Crystal, Symmetry, Case, Functional, Remark, Fault energy per unit area [mJ/m²]
hafnium nitride HfN, Fm-3m, coherent twin on (111) whose composition plane is an anion layer, PBEsol on r2SCAN geometries, not checked against measurements, 1056